Computed values

Task: estimate the r2SCAN+rVV10 result for orthorhombic calcium scandate (CaSc2O4) in Pnma.
Answer: electron density-of-states effective mass 1.11 m0, DOS effective mass md* for holes 2.73 m0, minimum energy separation to the next conduction band for states near the CBM 0.21 eV, smallest principal value of the conduction-band effective mass tensor 0.64 m0, effective electron mass mn* in the direction of largest mass 1.94 m0 and absolute CBM offset between spin channels 0.00 eV

Task: estimate the r²SCAN result for tetragonal Ta5Mo4Fe in P4/mmm.
Answer: elastic shear modulus 82 GPa and Young's modulus (Y) 219 GPa